Calculated properties

1. KPd3In2 [P6/mmm], (11-21) surface: r²SCAN E_surf 0.9 J/m^2